Calculated properties

At the r2SCAN level, irarsite (IrAsS) in P213 (remark: without LO-TO splitting) shows a top optical phonon of 393 cm⁻¹.